DFT results

DFT-HSE06 gives Ar in an interstitial position in rutile germanium dioxide (P4_2/mnm) a nearest-neighbour Ar–O distance, charge state 0 of 2.24 Å.